DFT results

compound & system & method & remark & top zone-centre optical mode [cm^-1] \\
\hline
AlBP$_{2}$ & free-standing 2D crystal & DFT (PBEsol) & without LO-TO splitting & 861 \\